Computed values

With r2SCAN+rVV10, we obtain for Im-3m Li(100) on P42/n Zr3Si(100) a W_sep of 1.81 J/m², a shortest interatomic distance across the interface of 2.51 Å and a Φ(Li) − Φ(Zr3Si) of -0.738 eV.

Calculations on P63/mmc Ti2InN(0001) on P63/mmc Ru(0001), fit 2 with r2SCAN+rVV10 yield a W_sep of 5.78 J/m², a shortest interatomic distance across the interface of 2.40 Å and a Φ(Ti2InN) − Φ(Ru) of -0.280 eV.